DFT results

| formula | space group | system | theory | atomic volume [Å^3/atom] |
|---|---|---|---|---|
| tetragonal InYN₂ | I4₁/amd, #141 | - | SevenNet-l3i5 (machine-learned potential) | 14.0 |
| tetragonal EuLaP₂O₈ | I4̄m2, #119 | -2% (110) biaxial strain | PBEsol | 13.0 |